1. t-ZrO2 (112) slab in vacuum (P42/nmc, 8 cation layers), Miller indices referred to a 3.6 × 3.6 × 5.2 Å cell, 3 H2O adsorbed per 37 Å² surface cell on each side: one-shot HSE06 on r2SCAN+rVV10 orbitals and geometries (remark: not checked against measurements; it may have no barrier to the lower form; only metastable) energy with respect to the bulk monoclinic (P21/c) phase and isolated H2O at 0 K 35.7 meV per cation